With r2SCAN + a wind-force scattering model, we obtain for the hop of a host Ti atom into an adjacent Ti vacancy in titanium trialuminide [I4/mmm, no. 139] (tetragonal D0_22 cell, hop length 3.83 Å, hop vector (0, -1, 0) in units of the lattice vectors a, b, c) (remark: this method missed its lab check; another atom leaves its site on the way; its sign is often wrong in transition metals) a wind effective valence times resistivity, K, with the current parallel to the atomic jump (negative sign for a wind force along the electron flow) of -666 μΩ cm. With PBE0-D3(BJ)//ωB97X-D3(BJ), we obtain for the electron-induced loss of a singly charged bromine cation from gas-phase ZrCl2Br2 leaving neutral ZrCl2Br and 2 free electrons (remark: not checked against measurements) a thermodynamic energy threshold E_thr at 0 K of 15.95 eV.